First-principles data

P63mc AlN containing 3.0×10²¹ cm⁻³ of S_N substitutional defects (6.25% of N sites), periodically doped with neutral impurities, r2SCAN cell parameters from before doping, excluding SOC / r²SCAN (remark: not checked against measurements) / calculated centre of gravity of the majority-spin impurity band in the band gap above the top of the valence band 3.25 eV / calculated lowest energy of the dopant-induced majority-spin band in the gap, referenced to the top of the valence band 2.70 eV / calculated E_top − E_VBM of the majority-spin in-gap impurity band 3.51 eV / majority-spin in-gap impurity band (IB) filling factor 100 % / S site-projected character of the majority-spin impurity band (IB) within the bandgap 1 % / projection of the spin-up (majority) in-gap impurity band onto the atoms adjacent to S 37 %
Zr-substituted GaAs (F-43m, Ga-site dopant fraction 6.25%, dopant concentration 1.4×10²¹ cm⁻³), periodically doped with neutral impurities, r2SCAN cell parameters from before doping, excluding SOC / LAK on r2SCAN geometries (remark: not checked against measurements) / calculated centre of gravity of the majority-spin impurity band in the band gap above the top of the valence band 1.41 eV / calculated lowest energy of the dopant-induced majority-spin band in the gap, referenced to the top of the valence band 1.19 eV / calculated E_top − E_VBM of the majority-spin in-gap impurity band 1.54 eV / majority-spin in-gap impurity band (IB) filling factor 50 % / Zr site-projected character of the majority-spin impurity band (IB) within the bandgap 70 % / projection of the spin-up (majority) in-gap impurity band onto the atoms adjacent to Zr 4 %
Zn-substituted 4H-SiC (P63mc, 6.25% of Si atoms replaced, dopant density 3.0×10²¹ cm⁻³), ordered array of neutral impurities on hexagonal (h) sites, 4 nearest-neighbor C, pure host's r2SCAN lattice, local symmetry 3m, spin-orbit coupling neglected / TASK on r2SCAN geometries (remark: not checked against measurements; another form is close in energy, and other methods may prefer it; its carriers are neither clearly free nor bound; the valence band edge is ill-defined) / calculated centre of gravity of the majority-spin impurity band in the band gap above the top of the valence band 0.25 eV / calculated lowest energy of the dopant-induced majority-spin band in the gap, referenced to the top of the valence band -0.26 eV / calculated E_top − E_VBM of the majority-spin in-gap impurity band 0.63 eV / majority-spin in-gap impurity band (IB) filling factor 39 % / Zn site-projected character of the majority-spin impurity band (IB) within the bandgap 18 % / projection of the spin-up (majority) in-gap impurity band onto the atoms adjacent to Zn 55 %
cubic In₂O₃ (space group Ia-3) in which Re replaces 3.12% of the In atoms (9.5×10²⁰ cm⁻³), uncharged dopants in a regular array, each next to 6 oxygen atoms, r2SCAN lattice as before doping, point symmetry -3 at the dopant, SOC ignored / LAK on r2SCAN geometries (remark: not checked against measurements) / calculated centre of gravity of the majority-spin impurity band in the band gap above the top of the valence band 1.28 eV / calculated lowest energy of the dopant-induced majority-spin band in the gap, referenced to the top of the valence band 1.13 eV / calculated E_top − E_VBM of the majority-spin in-gap impurity band 1.35 eV / majority-spin in-gap impurity band (IB) filling factor 100 % / Re site-projected character of the majority-spin impurity band (IB) within the bandgap 64 % / projection of the spin-up (majority) in-gap impurity band onto the atoms adjacent to Re 19 %
AlP:Ge (F-43m, N_Ge = 3.8×10²⁰ cm⁻³, 1.56% of P sites), neutral dopants in a periodic supercell, lattice constants fixed at the undoped r2SCAN values, 3m site symmetry, without SOC / LAK on r2SCAN geometries (remark: not checked against measurements; another form is close in energy, and other methods may prefer it; the valence band edge is ill-defined) / calculated centre of gravity of the majority-spin impurity band in the band gap above the top of the valence band 0.11 eV / calculated lowest energy of the dopant-induced majority-spin band in the gap, referenced to the top of the valence band -0.01 eV / calculated E_top − E_VBM of the majority-spin in-gap impurity band 0.23 eV / majority-spin in-gap impurity band (IB) filling factor 100 % / Ge site-projected character of the majority-spin impurity band (IB) within the bandgap 24 % / projection of the spin-up (majority) in-gap impurity band onto the atoms adjacent to Ge 12 %
InGaZnO₄ (space group R3m) with 4% W substitution on the Ga sublattice (4.9×10²⁰ cm⁻³), Ga and Zn on distinct layers, neutral supercell dopants, host r2SCAN lattice constants, 3m site symmetry, SOC neglected / TASK on r2SCAN geometries (remark: not checked against measurements; another form is close in energy, and other methods may prefer it) / calculated centre of gravity of the majority-spin impurity band in the band gap above the top of the valence band 2.30 eV / calculated lowest energy of the dopant-induced majority-spin band in the gap, referenced to the top of the valence band 2.30 eV / calculated E_top − E_VBM of the majority-spin in-gap impurity band 2.31 eV / majority-spin in-gap impurity band (IB) filling factor 100 % / W site-projected character of the majority-spin impurity band (IB) within the bandgap 71 % / projection of the spin-up (majority) in-gap impurity band onto the atoms adjacent to W 20 %
zinc-blende SiC (3C, F-43m) with 6.25% O substitution on the Si sublattice (3.0×10²¹ dopants/cm³), periodically repeated neutral impurities of C_2v symmetry, r2SCAN lattice of the pure host, spin-orbit coupling not included / HSE06 on r2SCAN geometries (remark: not checked against measurements) / calculated centre of gravity of the majority-spin impurity band in the band gap above the top of the valence band 0.46 eV / calculated lowest energy of the dopant-induced majority-spin band in the gap, referenced to the top of the valence band 0.31 eV / calculated E_top − E_VBM of the majority-spin in-gap impurity band 0.61 eV / majority-spin in-gap impurity band (IB) filling factor 100 % / O site-projected character of the majority-spin impurity band (IB) within the bandgap 18 % / projection of the spin-up (majority) in-gap impurity band onto the atoms adjacent to O 45 %
2H-WS2 (P63/mmc) with Mn on 4.17% of the W sites (7.7×10²⁰ cm⁻³), bulk layered crystal, periodic array of neutral dopants, at the undoped r2SCAN+rVV10 lattice, site symmetry mm2, no spin-orbit coupling / LAK on r2SCAN+rVV10 geometries (remark: not checked against measurements; another form is close in energy, and other methods may prefer it; the valence band edge is ill-defined) / calculated centre of gravity of the majority-spin impurity band in the band gap above the top of the valence band 0.69 eV / calculated lowest energy of the dopant-induced majority-spin band in the gap, referenced to the top of the valence band 0.52 eV / calculated E_top − E_VBM of the majority-spin in-gap impurity band 0.91 eV / majority-spin in-gap impurity band (IB) filling factor 0.0 % / Mn site-projected character of the majority-spin impurity band (IB) within the bandgap 34 % / projection of the spin-up (majority) in-gap impurity band onto the atoms adjacent to Mn 26 %
heavily Sn-doped γ-InSe (R3m), [Sn] = 3.4×10²⁰ cm⁻³ (2% of In sites), bulk layered crystal, periodic array of neutral dopants, site beside 3 Se and 1 In (in its layer's upper half, along z), at the undoped r2SCAN+rVV10 lattice, site symmetry m, no spin-orbit coupling / LAK on r2SCAN+rVV10 geometries (remark: not checked against measurements; another form is close in energy, and other methods may prefer it) / calculated centre of gravity of the majority-spin impurity band in the band gap above the top of the valence band 0.78 eV / calculated lowest energy of the dopant-induced majority-spin band in the gap, referenced to the top of the valence band 0.67 eV / calculated E_top − E_VBM of the majority-spin in-gap impurity band 0.81 eV / majority-spin in-gap impurity band (IB) filling factor 100 % / Sn site-projected character of the majority-spin impurity band (IB) within the bandgap 21 % / projection of the spin-up (majority) in-gap impurity band onto the atoms adjacent to Sn 48 %
Cd_B-doped cubic BN (F-43m) at 1.56% B-site occupancy (1.3×10^21 cm^-3), periodically doped with neutral impurities, r2SCAN cell parameters from before doping, excluding SOC / LAK on r2SCAN geometries (remark: not checked against measurements; the valence band edge is ill-defined) / calculated centre of gravity of the majority-spin impurity band in the band gap above the top of the valence band 0.47 eV / calculated lowest energy of the dopant-induced majority-spin band in the gap, referenced to the top of the valence band 0.38 eV / calculated E_top − E_VBM of the majority-spin in-gap impurity band 0.58 eV / majority-spin in-gap impurity band (IB) filling factor 100 % / Cd site-projected character of the majority-spin impurity band (IB) within the bandgap 19 % / projection of the spin-up (majority) in-gap impurity band onto the atoms adjacent to Cd 41 %
Al-substituted diamond (Fd-3m, Al/(Al+C) = 0.781%, Al content 1.4×10²¹ cm⁻³), periodically doped with neutral impurities, r2SCAN cell parameters from before doping, excluding SOC / LAK on r2SCAN geometries (remark: not checked against measurements; its carriers are neither clearly free nor bound; the valence band edge is ill-defined) / calculated centre of gravity of the majority-spin impurity band in the band gap above the top of the valence band 0.13 eV / calculated lowest energy of the dopant-induced majority-spin band in the gap, referenced to the top of the valence band -0.04 eV / calculated E_top − E_VBM of the majority-spin in-gap impurity band 0.40 eV / majority-spin in-gap impurity band (IB) filling factor 96 % / Al site-projected character of the majority-spin impurity band (IB) within the bandgap 12 % / projection of the spin-up (majority) in-gap impurity band onto the atoms adjacent to Al 29 %